- Ti₆OsSi [Pm3̄]: DFT (r2SCAN) bulk modulus 151 GPa
- Ti₂SnO₆ [C2/c]: TASK calculated min. direct gap minus Eg (TASK mGGA) 0.05 eV
- Sc4Si7 [P-6m2], wavelength: 633, thickness: 10: DFT (PBEsol) average 400–700 nm optical absorption per particle volume for a small spherical nanoparticle in water 12.7 μm² per μm³, average 700–1350 nm optical absorption per particle volume for a small spherical nanoparticle in water 3.9 μm² per μm³, ⟨ε2^inter⟩ (λ = 800–2500 nm) 50.0
- Sc₇Ti₂TaN₁₀ [C2/m]: DFT (r2SCAN) enthalpy of formation -2.06 eV per atom